Simulation summary

| Formula | Case | Theory | Remark | Core-level C 1s binding-energy shift (relative to C bonded to 3 H and Ga in gaseous GaMe3) [eV] |
|---|---|---|---|---|
| a-HfO2 with F coverage of 6.7 nm⁻² | C atom (bonded to 3 H and Ga; C-Ga 1.99 Å) of intact adsorbed GaMe3, adsorbed at a surface density of 0.84 × 10¹⁴ per cm² | PBEsol ΔSCF on r2SCAN+rVV10 geometries | not checked against measurements; one small patch, and a learned potential made the glass; the surface is metastable, as it has a lower form | -0.47 |